DFT results

We ran r2SCAN ΔSCF on r2SCAN+rVV10 geometries on a Ti atom (in Cl3Ti; bonded to 3 Cl, and to 2 O of the surface) of the adsorbed product of the step TiCl4 → TiCl3* + Cl* on clean MgO(100) surface (adsorption density 0.71 nm⁻²) (remark: not checked against measurements; the product may have lower forms; less sure for a transition metal in a compound) and found that its Ti 2p3/2 initial-state shift vs. Ti bound to 4 Cl in TiCl4(g) is -1.85 eV.